Calculated properties

Calculations on Ti4Si2SnPb (space group P2/m) with r²SCAN yield a formation enthalpy of -0.29 eV/atom.
With PET-OMat-S (machine-learned potential), we obtain for CsTaCl3 (space group P6_3/mmc) a formation enthalpy of -1.38 eV/atom.
With r²SCAN, we obtain for Hf2W2C3 (space group C2/m) a formation enthalpy of -0.65 eV/atom.
Calculations on Ru4NiPt3Al8 (space group I4/mmm) with PBEsol yield a formation enthalpy of -0.88 eV/atom.
With LDA, we obtain for LaNiRuSn2 (space group P4/nmm) (remark: doubtful: it includes the strain energy of another functional's geometry) a formation enthalpy of -0.50 eV/atom.
With SevenNet-l3i5 (machine-learned potential), we obtain for Ru7Al (space group I4/mmm) a formation enthalpy of -0.05 eV/atom.
With rev-vdW-DF2, we obtain for Zr3S4SeTe (space group P3m1) a formation enthalpy of -1.51 eV/atom.
Calculations on SbFeO3 (space group R3c) with HSE06 (remark: not the ground state; doubtful: it includes the strain energy of another functional's geometry) yield a formation enthalpy of -1.41 eV/atom.
With PBEsol, we obtain for In2GaP2As (space group Cm) a formation enthalpy of -0.24 eV/atom.
With PBEsol, we obtain for HfAg (space group P4/nmm) a formation enthalpy of -0.15 eV/atom.
Calculations on ZrScCu2Si2 (space group P21/m) with PBEsol yield a formation enthalpy of -0.72 eV/atom.
Calculations on ordered Ba0.5Sr0.5O (space group P-3m1) with PBEsol yield a formation enthalpy of -2.65 eV/atom.
Calculations on alpha-CF4 (space group C2/c) with rev-vdW-DF2 yield a formation enthalpy of -1.85 eV/atom.
Calculations on DyHgPb (space group F-43m) with r²SCAN yield a formation enthalpy of -0.31 eV/atom.
With PBEsol, we obtain for BaPtSi (space group P213) a formation enthalpy of -0.95 eV/atom.
With PBEsol, we obtain for Zr4PdPtNi2Si4 (space group Pm) a formation enthalpy of -0.89 eV/atom.
With SCAN, we obtain for YSc2Pd3 (space group P4/mmm) (remark: doubtful: it includes the strain energy of another functional's geometry) a formation enthalpy of -1.00 eV/atom.
Calculations on ordered GaSCl0.5I0.5 (space group Pmm2) with HSE06 (remark: doubtful: it includes the strain energy of another functional's geometry) yield a formation enthalpy of -0.67 eV/atom.
With optB86b-vdW, we obtain for ordered Mg0.5Zn0.5LaGe (space group Immm) (remark: doubtful: it includes the strain energy of another functional's geometry) a formation enthalpy of -0.64 eV/atom.
Calculations on Ti2NiAl3 (space group R-3m) with PBEsol yield a formation enthalpy of -0.48 eV/atom.
Calculations on Ta2Nb2Ru5 (space group Immm) with r²SCAN yield a formation enthalpy of -0.24 eV/atom.
Calculations on Cu2HgSnSTe3 (space group Cm) with BEEF-vdW (remark: doubtful: it includes the strain energy of another functional's geometry) yield a formation enthalpy of -0.14 eV/atom.
Calculations on La3Rh4Ge4 (space group Immm) with r²SCAN yield a formation enthalpy of -1.01 eV/atom.
Calculations on MoCoGaC (space group P-3m1) with RPA@r2SCAN yield a formation enthalpy of -0.04 eV/atom.
With HSE06, we obtain for BaZnSb2 (space group P4/nmm) a formation enthalpy of -0.72 eV/atom.
Calculations on ordered La2Ni3AuSi0.5Ge3.5 (space group I-42m) with r2SCAN+rVV10 yield a formation enthalpy of -0.72 eV/atom.
Calculations on CoTe5 (space group Cmmm) with r²SCAN yield a formation enthalpy of 0.08 eV/atom.
With PET-MAD-S 1.6 (machine-learned potential), we obtain for ZrTa6C7 (space group C2/m) a formation enthalpy of -0.79 eV/atom.
Calculations on Mg2NiAg (space group Fm-3m) with MACE-MPA-0 (machine-learned potential) yield a formation enthalpy of -0.16 eV/atom.
Calculations on Au3VS3Te (space group R3m) with r²SCAN yield a formation enthalpy of -0.32 eV/atom.
With LDA, we obtain for AsOF (space group P2_1) (starting from the P21 structure) (remark: doubtful: it includes the strain energy of another functional's geometry) a formation enthalpy of -1.76 eV/atom.
With rev-vdW-DF2, we obtain for TaSn3Se8 (space group P-3m1) a formation enthalpy of -0.41 eV/atom.